DFT results

We ran r2SCAN meta-GGA on a C monovacancy adjacent to vanadium substituting for Si in 4H-SiC (P63mc, hexagonal) (hh configuration (C at an h site, Si at an h site), magnetic moment 1 μB in charge state 0 and 0 μB in charge state -1) (remark: the spin is unsure; such values missed their lab check) and found that its E_rel (q = 0, from the q = -1 geometry) is 0.46 eV, its S (q = 0, from the q = -1 geometry) is 9.9, its effective mode energy in charge state 0, one-dimensional 0/-1 configuration coordinate is 41 meV, its E_rel (q = -1, from the q = 0 geometry) is 0.51 eV, its S (q = -1, from the q = 0 geometry) is 9.8 and its effective mode energy in charge state -1, one-dimensional 0/-1 configuration coordinate is 46 meV.